r2SCAN meta-GGA gives H_i near the interfaces of HfO2 with a SiO2 interlayer on Si(110) (2.7 Å into the amorphous SiO2 from interface 3, the second interface of SiO2 with HfO2, bonded to 1 O at charge +1, bonded to 2 Hf at charge -1, Fermi level at the VBM of Si, against H2 molecules) (remark: one site in one model; not checked against measurements) a formation energy for a defect charge of 0 of 2.25 eV.

optB88-vdW//rev-vdW-DF2 predicts that AlH(EtCp) adsorbed on Al/Ni-terminated NiAl(110) (remark: the same calculation in rev-vdW-DF2 missed its lab check; some starts fell apart, so it may be short-lived) has a formation energy E_f with respect to solid aluminum and gaseous CH4 and H2 of 5.49 eV.

r2SCAN+rVV10//rev-vdW-DF2 gives Rh(ads) on Rh(111) (Si precoverage: 15.9 atoms per nm²) (1.01 nm² surface supercell) (remark: the same calculation in rev-vdW-DF2 missed its lab check on clean surfaces; the slab's lower magnetic state isn't used) an E_f vs. bulk Rh of -0.60 eV and an adsorption energy difference from the bare surface (positive if weaker) of -2.21 eV.

r2SCAN meta-GGA predicts that F on O's site in amorphous In-Ga-Zn oxide (In:Ga:Zn = 3:2:1) (at an O site originally bonded to Ga at 1.88 Å, Zn at 2.15 Å, In at 2.17 Å, Ga at 2.25 Å, Fermi level at the conduction band minimum, against ½F2 and ½O2) (remark: a learned potential made the glass; not checked against measurements; one site in one model) has an energy of formation for charge state +1 of -1.09 eV and an energy of formation for charge state -1 of 0.02 eV.

HSE06 hybrid DFT predicts that hydrogen interstitial in a-InGaZnO4 (mean over 8 sites with 1 In + 1 Ga + 1 Zn around the hydroxyl's O, Fermi level at the conduction band minimum, against ½H2) (remark: a learned potential made the glass; not checked against measurements) has an energy of formation for charge state +1 of -0.64 eV.

rev-vdW-DF2 predicts that NH2 on Si-terminated tetragonal MoSi2(112) (remark: this method missed its lab check) has a ΔE_form (ref. NH3(g) and H2(g)) of -1.00 eV.

r2SCAN+rVV10//rev-vdW-DF2 gives CH3CHC(C)O adsorbed on Mo(321) (remark: the same calculation in rev-vdW-DF2 missed its lab check) a formation energy referenced to gas-phase CH4, H2O and H2 of 2.49 eV.

HSE06 hybrid DFT gives an O vacancy near the interface of amorphous SiO2 on amorphous InGaZnO4 (4.3 Å into the amorphous SiO2 from interface 2, at a site bonded to 2 Si, Fermi level at the VBM of amorphous InGaZnO4, against O2 molecules) (remark: one site in one model; includes a wider rearrangement of the stack; not converged with the cell's size; not checked against measurements) a formation energy for a defect charge of +2 of -0.57 eV.